DFT results

When Se at a substitutional site (7-fold site) in alpha-boron (1 in 48) is calculated with r²SCAN, the lattice constant a is 4.972 Å, the lattice constant c is 12.53 Å, the mean distance from the doped site to its 7 nearest neighbours is 2.157 Å and the change in volume per atom is 4.545 %.

We ran r²SCAN+D3(BJ) on Bi₂Ba₂Se₅ in P3̄m1 and found that its lattice constant a is 4.377 Å and its lattice constant c is 17.29 Å.